Calculated properties

We ran r2SCAN meta-GGA on SnAl2O5 (P2/m) and found that its magnetic moment is 0.00 μB/atom.

We ran r2SCAN meta-GGA on ZrY2O5 (Cmcm) and found that its magnetic moment is 0.00 μB/atom.

We ran r2SCAN meta-GGA on DyMgPdAg (F-43m) (remark: 4f moments left out) and found that its magnetic moment is 0.00 μB/atom.

When GaAlO3 (P63/mmc) is calculated with HSE06 hybrid DFT, the magnetic moment is 0.00 μB/atom.